First-principles data

Y3Ag4Al4 [Immm], (411) surface by DFT-r2SCAN → E_vac − EF 3.9 eV
Co14Pt [No. 136], (100)-oriented surface by DFT-r2SCAN → E_vac − EF 4.6 eV
Co4OsAl [No. 12], (11-2)-oriented surface by DFT-r2SCAN → E_vac − EF 4.9 eV
CoNiSi [No. 62], (013)-oriented surface by DFT-r2SCAN → E_vac − EF 5.0 eV
A15 Mo3Ge, (111)-oriented surface by DFT-r2SCAN → E_vac − EF 4.1 eV
Ni3Sn-type ZrNi3, (0001)-oriented surface, no spin by DFT-PBEsol → E_vac − EF 4.7 eV
Ta4NbW4 [No. 139], (310)-oriented surface by DFT-r2SCAN → E_vac − EF 4.0 eV
AcHf2N3 [P-3m1], (0001) surface by DFT-r2SCAN → E_vac − EF 3.1 eV
Zr5Pb3 [No. 193], (10-12)-oriented surface by DFT-r2SCAN → E_vac − EF 4.0 eV
W5Mo3 [No. 123], (110)-oriented surface by DFT-r2SCAN → E_vac − EF 4.7 eV
LaPd2Au [No. 123], (210)-oriented surface by DFT-r2SCAN → E_vac − EF 3.2 eV
Ti5Ga4 [No. 193], (11-22)-oriented surface by DFT-r2SCAN → E_vac − EF 4.2 eV
BaIrZn3 [Imma], (101) surface by r2SCAN+rVV10 → E_vac − EF 2.6 eV
NaTl-type LiZn, (331)-oriented surface by DFT-r2SCAN → E_vac − EF 3.3 eV
cubic perovskite BaNbO3, (100)-oriented surface by r2SCAN+rVV10 → E_vac − EF 2.0 eV
YNiCu [No. 51], (012)-oriented surface, no spin by DFT-r2SCAN → E_vac − EF 3.6 eV
Tb2PdAg [No. 225], (111)-oriented surface by DFT-r2SCAN → E_vac − EF 3.0 eV
A15 Nb3Pt [No. 223], (210)-oriented surface by DFT-r2SCAN → E_vac − EF 4.1 eV
Zr2Fe3Ge [No. 194], (10-11)-oriented surface by DFT-r2SCAN → E_vac − EF 3.5 eV
ScWSi [No. 189], (10-11)-oriented surface by DFT-r2SCAN → E_vac − EF 4.0 eV
Nb4VZnSb2 [No. 140], (110)-oriented surface by DFT-r2SCAN → E_vac − EF 4.3 eV
beta-NbPd3, (021)-oriented surface by DFT-r2SCAN → E_vac − EF 4.6 eV
Ni2Ga2Ge [No. 164], (11-20)-oriented surface, no spin by DFT-PBEsol → E_vac − EF 4.7 eV
Y3Ni [No. 62], (021)-oriented surface by DFT-r2SCAN → E_vac − EF 3.2 eV
Zr3GaO [No. 63], (010)-oriented surface by DFT-r2SCAN → E_vac − EF 3.5 eV
Hf2AlN MAX phase [No. 194], (10-11)-oriented surface by DFT-PBEsol → E_vac − EF 4.0 eV
Gd4SiS3 [No. 139], (100)-oriented surface by DFT-r2SCAN → E_vac − EF 2.8 eV
HfPdGe [Pnma], (001) surface by DFT-r2SCAN → E_vac − EF 4.3 eV
Mg2Rh3Ga [No. 65], (131)-oriented surface by DFT-r2SCAN → E_vac − EF 4.4 eV
Mg2Rh [I4/mmm], (001) surface by DFT-r2SCAN → E_vac − EF 3.2 eV
YPt5 [No. 191], (11-21)-oriented surface by DFT-r2SCAN → E_vac − EF 4.9 eV
PaZrCo [No. 70], (012)-oriented surface, no spin by DFT-r2SCAN → E_vac − EF 3.4 eV